Task: estimate the LAK on r2SCAN geometries result for Ce-doped anatase TiO<sub>2</sub> (I41/amd) with 1.56% of the Ti sites substituted (4.6×10²⁰ cm⁻³) (neutral dopants in a periodic supercell, undoped r2SCAN lattice parameters, without SOC) (remark: not checked against measurements).
Answer: shift of the valence band edge on doping (aligned at the host's cores) -0.007 eV, spectral weight kept by the valence band edge 97 %, share of the valence band edge on Ce 0.7 %, shift of the conduction band edge on doping (aligned at the host's cores) 0.017 eV, spectral weight kept by the conduction band edge 97 % and share of the conduction band edge on Ce 0.1 %

Q: What does TASK on r2SCAN geometries give for AlAs (F-43m) with Te on 6.25% of the As sites (1.4×10²¹ cm⁻³) (periodic array of neutral dopants, at the undoped r2SCAN lattice, no spin-orbit coupling) (remark: not checked against measurements)?
A: The shift of the valence band edge on doping (aligned at the host's cores) is -0.098 eV, the spectral weight kept by the valence band edge is 100 %, the share of the valence band edge on Te is 5.7 %, the shift of the conduction band edge on doping (aligned at the host's cores) is -0.161 eV, the spectral weight kept by the conduction band edge is 99 % and the share of the conduction band edge on Te is 4.6 %.

Q: What does HSE06 on r2SCAN geometries give for Ti-doped rutile GeO<sub>2</sub> (P42/mnm) with 4.17% of the Ge sites substituted (1.5×10²¹ cm⁻³) (neutral dopants in a periodic supercell, undoped r2SCAN lattice parameters, without SOC) (remark: not checked against measurements)?
A: The shift of the valence band edge on doping (aligned at the host's cores) is 0.001 eV, the spectral weight kept by the valence band edge is 100 %, the share of the valence band edge on Ti is 0.1 %, the shift of the conduction band edge on doping (aligned at the host's cores) is 0.189 eV, the spectral weight kept by the conduction band edge is 93 % and the share of the conduction band edge on Ti is 1.7 %.

Task: estimate the HSE06 on r2SCAN+rVV10 geometries result for HfS<sub>2</sub> (P-3m1) with 5.56% N substitution for S (1.7×10²¹ cm⁻³) (bulk layered compound, periodic impurities in the neutral charge state, lattice vectors from r2SCAN+rVV10 before doping, SOC off) (remark: not checked against measurements).
Answer: shift of the valence band edge on doping (aligned at the host's cores) 0.044 eV, spectral weight kept by the valence band edge 93 %, share of the valence band edge on N 0.5 %, shift of the conduction band edge on doping (aligned at the host's cores) 0.255 eV, spectral weight kept by the conduction band edge 86 % and share of the conduction band edge on N 0.8 %